DFT-LDA predicts that HfSSe on ZrS2 with the S plane at the interface (S-Hf-Se upward), sliding from AbC AcB to AbC BaC stacking (stacking listed bottom to top, anions in uppercase, layers strained to a common in-plane lattice constant) (remark: not checked against measurements) has an a-axis lattice constant of 3.613 angstrom, an electrostatic potential step change (top − bottom, in vacuum) of -108.0 mV, a switchable 2D polarisation (half the magnitude of the change in vertical dipole per unit area) of 0.478 pC/m, a barrier height for sliding out of AbC AcB stacking of 11.36 meV per unit cell, a sliding barrier normalized by interface area, out of AbC AcB stacking of 1.005 meV/Å² and a barrier height for sliding out of AbC BaC stacking of 9.33 meV per unit cell. HSE06-D3(BJ)//r²SCAN+rVV10 predicts that the reaction O-H* + SnMe(NMe2)3 → O-SnMe(NMe2)2* + HNMe2 (first ligand exchange) on hydroxylated cubic bixbyite In2O3(111) with 3.4 bridging OH groups per nm² (A = 1.78 nm² per surface cell) (remark: r2SCAN+rVV10 missed its lab check on barriers; a barrierless path may exist; the saddle may be that of another motion) has an activation barrier relative to an intermediate of 0.12 eV, a transition-state energy relative to the separated reactants of -1.53 eV and an activation energy of the reverse reaction starting from the adsorbed products of 0.44 eV. r2SCAN meta-GGA gives a pair of Si atoms, each substituting for Ru, in Ru (space group P6_3/mmc) (supercell size: 96 sites) (remark: this method missed its lab check on indium's pairs in Cu and Ag; the interaction reaches far, so further shells and periodic images may matter) a binding energy (most stable structure identified, positive for attraction and negative for repulsion) of 0.089 eV. r²SCAN on r²SCAN+rVV10 geometries gives a free-standing (001) slab of monoclinic (P21/c) Hf0.5Zr0.5O2 with 6 cation layers (Hf/Zr alternating planes, 2×1 cell, bare surfaces, 2 Gd_Hf and 1 V_O per 53 Å² cell, dopants in the surface cation layer of the face whose vacuum level was lower before doping) (remark: the same calculation in r2SCAN+rVV10 missed its lab check) a segregation energy referenced to dopants in the middle of the film (negative when segregation is favored) of -0.706 eV per Gd. ωB97X-D3(BJ) gives the reactant-side complex of gas-phase oxygen transfer RuCl2(CO)2 + N2O → RuOCl2(CO)2 + N2 (multiplicity: singlet) a length of the N–O bond that is cleaved in the reaction of 1.20 angstrom, a Mayer bond order for the nitrogen–oxygen bond that undergoes cleavage in the reaction of 1.42, a Ru–O distance (bond formed in the reaction) of 2.28 angstrom and a Ru–O Mayer BO (bond made in the reaction) of 0.20. r²SCAN with HSE06 band edges gives a Rh substitutional on Al (Rh_Al) in YAG (Al5Y3O12) (space group Ia-3d) (at the 16a Wyckoff position with 6 O nearest neighbours, average distance 1.92 Å) (remark: a further charge may be stable) a lowest stable defect charge state of -2 e. transition-state theory on ωB97M-V//r²SCAN+rVV10 predicts that the ligand transfer Cl* + HBr → Br* + HCl, which hands Br to a top Hf atom (originally bonded to 4 O and 3 Cl) on Cl-covered monoclinic HfO2(-111), 9.2 Cl atoms/nm² (surface area of 1.31 nm² per cell) (remark: r2SCAN+rVV10 missed its lab check on barriers; a lower path may exist; includes the strain of a crowded layer) has a log10(rate/s⁻¹) per free site, from the gas at 1 Torr and 150 °C of -16.2, a log10(rate/s⁻¹) per free site, from the gas at 1 Torr and 250 °C of -12.7, a log10(rate/s⁻¹) per free site, from the gas at 1 Torr and 350 °C of -10.3, a log10 of the rate constant (s⁻¹) from the adsorbed state at 150 °C of -9.1, a log10 of the rate constant (s⁻¹) from the adsorbed state at 250 °C of -5.2 and a log10 of the rate constant (s⁻¹) from the adsorbed state at 350 °C of -2.5. HSE06 ΔSCF predicts that an O atom (bonded to 4 Ga at 1.87 to 2.09 Å; 3.3 Å into the β-Ga2O3 from the interface) in a stack of SiO2 (amorphous) on Ga2O3(001) (β phase) (remark: atoms' shifts narrowly missed their lab check; one small model of the interface) has an O 1s core-level shift relative to the mean binding energy inside the β-Ga2O3 of 0.38 eV. HSE06 ΔSCF on r²SCAN+rVV10 geometries predicts that a Cl atom (bonded to Zn of the surface) of reacted SiH2Cl2 (split into ClH2Si (on O) and Cl (on Zn)) on (0001) face of wurtzite-structure ZnO after hydroxylation, carrying 5.6 OH bridges per nm² (surface concentration Γ = 0.92 nm⁻²) (remark: not checked against measurements; the slab has an unscreened polarization field; other products may be lower) has a Cl 2p3/2 core-level shift (CLS) from the line of Cl bound to Si in gas-phase SiH2Cl2 of -4.97 eV. r2SCAN meta-GGA gives an O atom (bonded to 1 In and 2 Ga; 2.98 Å from the defect) at an O vacancy (charge 0; the missing O was bonded to 2 In and 1 Ga; nearest metals In at 1.6 Å, Ga at 1.8 Å, In at 2.7 Å, Ga at 3.0 Å and Ga at 3.3 Å) in In-Ga-O in the amorphous phase (In:Ga at. ratio 1:2) (remark: such values missed their lab check; a learned potential made the glass) a C_Q(¹⁷O) of 5.47 MHz and a η (EFG) of 0.28. TASK gives a regular Si-Si bond with added H and OH near the interface of SiO2 on Si0.5Ge0.5(001) strained to Si (at a depth of 1.6 Å in the Si0.5Ge0.5 from interface 1) (remark: one site in one model; one charge is only metastable; a lower structure may be missing; its rebonding leaves an atom further out short of a bond; its depth differs with its charge; the same calculation in HSE06 missed its lab check) a (+2/+1) charge transition level above the VBM of Si0.5Ge0.5 of -0.72 eV and a (+1/0) charge transition level above the VBM of Si0.5Ge0.5 of -0.85 eV. r2SCAN meta-GGA predicts that an O atom (bonded to 2 In and 1 Zn; 2.64 Å from the defect) at interstitial H (charge -1; as H on metal; nearest metals Zn at 1.7 Å, Zn at 1.7 Å, Zn at 2.6 Å, In at 2.6 Å and In at 3.3 Å) in In-Zn-O in the amorphous phase (In:Zn at. ratio 1:5) (remark: such values missed their lab check; a learned potential made the glass; usually not the lowest form at this charge; the sign means little, as η is near 1) has a C_Q(¹⁷O) of -4.78 MHz and a η (EFG) of 0.99. LAK + Landauer transport gives the bcc W Σ5 (310)[001] symmetrical tilt grain boundary containing P (at interstitial sites, 1.26 atoms nm⁻² of solute) (remark: the same calculation in r2SCAN missed its lab check on pure metals' clean boundaries; may not be converged) a solute-induced increase in specific grain boundary resistance of 0.11 fΩ m², a specific resistance of 1.39 fΩ m², a 1 − T̄ (T̄ = mean electron transmission probability) of 51.6 % and a G/A (Landauer) of 0.3706 ×10¹⁵ S/m². r²SCAN ΔSCF gives Ga on Hf's site next to Ga on Hf's site in HfZrO4 (space group Pc) (polar orthorhombic phase, Hf and Zr in alternate (001) planes, charge -2, atom: O with 1 Ga at 1.92 Å and 2 Zr at 2.02 to 2.16 Å, 1.9 Å from the defect) (remark: such values missed their lab check) an O 1s XPS chemical shift vs. the equivalent site in the defect-free crystal of -1.02 eV, an O 1s core-level binding energy shift relative to the average over O sites in the perfect crystal of -0.79 eV, an initial-state contribution to the O 1s core-level shift relative to the same site in the perfect crystal of -0.92 eV and a final-state contribution to the O 1s core-level shift relative to the same site in the perfect crystal of -0.10 eV. r2SCAN meta-GGA predicts that an O atom (bonded to 2 In and 2 Zn; 3.68 Å from the defect) at interstitial H (charge +1; as a hydroxyl; nearest metals Zn at 2.5 Å, Zn at 2.5 Å, In at 2.7 Å, In at 2.7 Å and In at 2.8 Å) in amorphous In-Zn oxide (In:Zn = 5:1) (remark: such values missed their lab check; a learned potential made the glass) has a C_Q(¹⁷O) of 1.11 MHz and a η (EFG) of 0.08. r²SCAN+rVV10 gives the reaction GeH4(g) + H* → GeH3* + H2(g) (exchange with a surface group; the molecule's H atom bonds to the surface group's H atom, and the rest of the molecule stays on the surface) at a surface Ga atom on H-covered GaN(0001) (H on three top atoms in four, 1.05 nm² cell) (remark: not checked against measurements) a barrier height referenced to the adsorbed state of 0.98 eV, a transition-state energy relative to the separated reactants of 0.32 eV and an activation energy of the reverse reaction starting from the adsorbed products of 0.71 eV. r2SCAN meta-GGA predicts that In2O3 (Ia-3) with I on 4.17% of the O sites (1.9×10²¹ cm⁻³) (periodic array of neutral dopants, at the undoped r2SCAN lattice, no spin-orbit coupling) (remark: not checked against measurements) has an εF − εc for rigid undoped-host bands at matched electron concentration of 1.691 eV and an electronic density of states at EF from the undoped band structure, rigidly filled with the same number of conduction electrons of 2.4e+21 per eV per cm³. TASK predicts that a V_N–H pair near the SiO2/GaN heterointerface on the polar faces (d = 3.9 Å into GaN, interface 1: Ga-polar GaN(0001)/SiO2) (remark: one site in one model; a metastable level in HSE06; the passivant doesn't stay bonded at the defect; the same calculation in HSE06 missed its lab check) has a (+2/+1) charge transition level above the VBM of GaN of 1.94 eV. harmonic transition-state theory on rev-vdW-DF2 predicts that the TaN(10-11) surface reaction Ta(CH3O)(NH3)* → Ta(CH3O)(NH2)* + H* (ε phase, N-terminated slab) (remark: this method missed its lab check on barriers) has a log10(k1/s⁻¹), forward step, T = 200 °C of 8.7, a log10(k1/s⁻¹), forward step, T = 300 °C of 9.4, a log10(k1/s⁻¹), forward step, T = 400 °C of 9.8 and a common logarithm of the rate constant of the back reaction in s⁻¹ per site, at 300 °C and unit coverages of -4.7. HISS gives a Si dangling bond (backed by two Si and one O) with added SH near the interface of La-doped HfO2/SiO2 on Si(001) (0.4 Å into the Si from interface 4, the lower (001) face of Si against SiO2) (remark: one site in one model; shallow levels aren't counted; a lower structure may be missing; its depth differs with its charge) a q for all EF within the Si band gap of 0.00 e. HSE06 on r²SCAN geometries predicts that an O atom (bonded to 2 Ga and 1 Zn at 1.82 to 2.06 Å) in amorphous multicomponent oxide with In, Ga and Zn cations in a mole ratio of 1:4:1 (no defects, quench #8) (remark: such values missed their lab check; a learned potential made the glass) has a C_Q(¹⁷O) of 6.13 MHz. HSE06 hybrid DFT gives an O vacancy with added 2 H near the interface of SiO2 on the polar faces of 4H-SiC (0.7 Å into a-SiO2 from interface 2, SiO2/4H-SiC(000-1) (C face)) (remark: one site in one model; shallow levels aren't counted) an equilibrium defect charge for any Fermi-level position in the band gap of 4H-SiC of 0.00 e. r2SCAN meta-GGA predicts that an O atom (bonded to 1 In and 2 Ga at 1.90 to 2.16 Å) in amorphous multicomponent oxide with In, Ga and Zn cations in a mole ratio of 2:3:1 (no defects, quench #6) (remark: such values missed their lab check; a learned potential made the glass) has a C_Q(¹⁷O) of 3.76 MHz and a η (EFG) of 0.47. r²SCAN + T-matrix and Boltzmann transport gives interstitial Fe in BN (space group F-43m) (charge -1, 1 unpaired electron, no free-carrier scattering, 1e20 defects/cm³) (remark: this method missed its lab check on dopants that give free carriers; the defect's scattering is probably a little low; leaves out scattering by the defect's spin or reorientation; may not be converged in the phonon mesh) a κL (300 K, boundary MFP 20 nm) of 46.6 W/m-K, a κL (300 K, boundary MFP 100 nm) of 92.0 W/m-K and a κL (300 K, boundary MFP 1000 nm) of 138 W/m-K.